Computed values

- cubic Bi1 Cs3 O3 in P2_13: r2SCAN+rVV10 V/N 27.1 A^3/atom